Compound	Case	Functional	Remark	Log10 of the uptake rate on Ru(0001) over that on SiO2 (150 °C)	Log10 of the uptake rate on Ru(0001) over that on SiO2 (250 °C)
bare Ru(0001) versus amorphous SiO2 with 4.1 OH per nm²	initial uptake of AlCl3 after the inhibitor (dimethylamino)trimethylsilane (100 Pa; a layer with a one-molecule gap in each cell wherever it stays), precursor at 10 Pa	transition-state theory on optB88-vdW//r2SCAN+rVV10 (no better than guessing on published processes)	r2SCAN+rVV10 missed its lab check on sticking probabilities; first steps on ideal surfaces, not a film's selectivity; one patch of a glass that a learned potential made; the reference surface relaxed to a lower form; the slab has a lower form; this approach missed its lab check on selectivity; uptake on Ru(0001) may be too high; uptake on SiO2 may be too high	0.0	0.0